Calculated properties

hexagonal La2O3(0001), originally bare, with an adsorbed HBr density of 5.8 nm⁻², periodic surface cell, 1.20 nm² in area by r2SCAN+rVV10 (remark: a rebuilt layer, which a real surface needn't reach) -> mean QTAIM (Bader) atomic charge of added H bonded to 1 O 0.58 e, mean H-O bond length for added H bonded to 1 O 0.979 Å
Ga replacing Al near the interface of an amorphous Al2O3 layer on amorphous In3GaZn2O8, 1.2 Å into the amorphous Al2O3 from interface 2, at a site bonded to 4 O, Fermi level at the VBM of amorphous In3GaZn2O8, against α-Ga and fcc Al by HSE06 hybrid DFT (remark: one site in one model; a hybrid's energy for a metal is a doubtful reference; not checked against measurements) -> formation energy of the 0 charge state 2.83 eV
the reactant complex of the gas-phase ligand exchange AlH(C2H5)2 + BH3 → AlH2(C2H5) + BH2CH2CH3, singlet by ωB97X-D3(BJ) -> relative entropy at 298 K and 1 bar (vs. separated reactants) -157.2 J/(mol K), bond length d_Al–B of the additional bond between the two reacting species 2.18 Å, Mayer bond order for the additional inter-reactant Al-B bond 0.38, bond length d_H–B of the additional bond between the two reacting species 1.28 Å, Mayer bond order for the additional inter-reactant H-B bond 0.54, total Hirshfeld charge of the reactant 1 fragment 0.22 e
Ga2O3 (amorphous), O atom (neighbours Ga at 1.84 Å (which has 4 O), Ga at 1.90 Å (5 O), Ga at 2.01 Å (5 O)), pristine, quenched model 7 by r2SCAN ΔSCF (remark: not checked against measurements; a learned potential made the glass) -> ΔBE(O 1s) relative to the O mean in the defect-free film -0.72 eV
reaction Ni(iPr-dad)2* → Ni(CH3CH(CH3)NCHCHNC(CH3)CH3)(iPr-dad)* + H* on Ni/Si-terminated NiSi(111) precovered with 3.9 Cl per nm², 1.54 nm² cell, iPr-dad: 1,4-diisopropyl-1,4-diazabutadiene by harmonic transition-state theory on optB88-vdW//rev-vdW-DF2 (remark: the same calculation in rev-vdW-DF2 missed its lab check on clean surfaces' barriers; includes a transfer of charge that depends on the cell, and is probably overstated; the layer rearranges into a higher form than its reference, and a lower one may exist; the search may have missed a lower arrangement of the layer; may be too fast, as any rise to the separated fragments isn't counted) -> log₁₀ of the forward rate constant k_f (s⁻¹) at 200 °C 6.6, log₁₀ of the forward rate constant k_f (s⁻¹) at 300 °C 7.5, log₁₀ of the forward rate constant k_f (s⁻¹) at 400 °C 8.1
interstitially incorporated La in amorphous Zr41Si11N48, inserted into the largest voids, then relaxed, average over sites by RPBE on r2SCAN geometries (remark: not checked against measurements; a learned potential made the glass; an estimate, as the glass settled further at some sites) -> E_sol vs. bulk La -0.35 eV
reaction Hf(CH3O)(MeCp)2N* + H* → Hf(MeCp)2N* + CH3OH* on Hf/N-terminated HfN(100) by RPBE//rev-vdW-DF2 (remark: a much lower path may exist) -> activation barrier from reactants adsorbed at infinite separation 3.21 eV
the gas-phase oxidative addition IrH(PF3)3 + HCl → IrH2Cl(PF3)3 by transition-state theory with Eckart tunneling on PW6B95-D3(BJ)//ωB97X-D3(BJ) (remark: the same calculation in ωB97M-V missed its lab check on rates; may be far slower at low pressure) -> common logarithm of the high-pressure limiting rate coefficient in cm³ molecule⁻¹ s⁻¹ at 100 °C -15.1, common logarithm of the high-pressure limiting rate coefficient in cm³ molecule⁻¹ s⁻¹ at 200 °C -14.8, common logarithm of the high-pressure limiting rate coefficient in cm³ molecule⁻¹ s⁻¹ at 300 °C -14.6, common logarithm of the high-pressure limiting rate coefficient in cm³ molecule⁻¹ s⁻¹ at 400 °C -14.5